* Cu5NiSn2 in No. 6: PET-OMat-S (machine-learned potential) (remark: without LO-TO splitting) highest-frequency Γ mode without LO–TO splitting 223 cm⁻¹
* Zr2HfCN2 in No. 139: SevenNet-l3i5 (machine-learned potential) (remark: without LO-TO splitting) highest-frequency Γ mode without LO–TO splitting 577 cm⁻¹
* tungstia in No. 113, +1.5% uniaxial strain along [110]: DFT-PBEsol (remark: without LO-TO splitting) highest-frequency Γ mode without LO–TO splitting 1030 cm⁻¹
* TiW in No. 11: rev-vdW-DF2 (remark: without LO-TO splitting) highest-frequency Γ mode without LO–TO splitting 257 cm⁻¹
* RuCo2PtAl4 in No. 65: DFT (LDA) (remark: without LO-TO splitting) highest-frequency Γ mode without LO–TO splitting 447 cm⁻¹
* tantalum oxide tribromide in No. 12: r2SCAN+D3(BJ) (remark: without LO-TO splitting) highest-frequency Γ mode without LO–TO splitting 826 cm⁻¹
* Pb2SeTe in No. 99, -0.5% uniaxial strain along [001]: MACE-MPA-0 (machine-learned potential) (remark: without LO-TO splitting) highest-frequency Γ mode without LO–TO splitting 99 cm⁻¹
* KNaGeF6 in No. 216, -1.5% biaxial strain in the (001) plane: PET-MAD-S 1.6+D3(BJ) (machine-learned potential) (remark: without LO-TO splitting) highest-frequency Γ mode without LO–TO splitting 640 cm⁻¹